Experiment gives Mn2TiO4 (β, Fd-3m) a saturation moment per atom of 0.071 μB. At the r2SCAN+U level, Mn2TiO4 in R3m shows a net moment of 0.00 μB per atom.

At the RPBE against the same mixture level, WTa3C3 in R3m (compare: mixture) shows an energy in RPBE above the mixture of its competing phases of 21 meV per atom.

When MnKCl3 (orthorhombic, Pnma) is measured, the ordered moment is 3.78 μB (for Mn, 1.4 K). According to r2SCAN+U, MnKCl3 in P4/mbm has a largest atomic moment of 4.47 μB, a magnetisation of 0.00 T and a lead of parallel spins over the best other order of -35 meV per magnetic atom.

At the PBE level, AlFeK2O4 in Pc shows a largest atomic moment of 3.54 μB, a magnetisation of 0.00 T and a lead of parallel spins over the best other order of -17 meV per magnetic atom.

At the PBEsol against the same mixture level, GaSmSb2 in C222_1 (compare: mixture) shows an energy in PBEsol above the mixture of its competing phases of -12 meV per atom.

Experiment gives Ca (Fm-3m) a band gap of 0 eV (fcc, a metal, no gap). At the r²SCAN level, α-Ca shows a theoretical band gap of 0.00 eV.

According to r²SCAN, PtBaGe2P in I4mm has an energy of formation of -0.72 eV per atom.

At the PBE level, PtYB in P2_13 shows a volume of 16.7 Å³ per atom.

According to r²SCAN, ZrMnO3 in R-3 has a density of 5.27 g/cm³, an energy above competing phases of 59 meV/atom and a cohesive energy of 6.44 eV/atom.

At the r²SCAN level, Ag3TlO3 in R3m shows an energy of formation of -0.27 eV per atom.

According to r2SCAN+rVV10, LaOSe in Cmce has a density of 6.24 g/cm³, an energy above competing phases of 25 meV/atom and a cohesive energy of 6.13 eV/atom.

According to a learned potential, which relaxed it where DFT didn't, CdCu2BaC6N6 in P1 has a volume, as a learned potential alone relaxes it of 19.78 Å³ per atom, a formation energy, as a learned potential alone relaxes it of 0.073 eV per atom and an energy above rivals, as a learned potential alone relaxes it of 306 meV per atom.